First-principles data

DFT (r2SCAN) gives P segregated to the Σ11 (113)[1-10] symmetric tilt GB in face-centred cubic Ir (on Ir sites, solute coverage 8.16 atoms/nm²) (remark: the solute changed the boundary's structure) a shortest P-Ir distance of 2.37 Å, a shortest P-P distance of 2.72 Å, a Bader charge of the P solute of 0.27 e and an expansion normal to the boundary, relative to the clean one of -0.28 Å.